Formula  Space group  Method  Result
rhombohedral HgBeZn2S4  No. 160  DFT (LDA)  hole mass (harmonic mean over directions) 0.444 m_e
tetragonal Sc3CoAu2  No. 123  DFT-PBEsol  calculated band gap 0.0 eV
trigonal Al8N5P3  No. 156  DFT-r2SCAN  volume 14 Å³ per atom
GaAl3P3As  Pmm2  PET-OMat-S (machine-learned potential)  mean lattice thermal conductivity at 300 K 38.30 W/(m K); mean lattice thermal conductivity at 300 K with a single isotope of each element 38.84 W/(m K)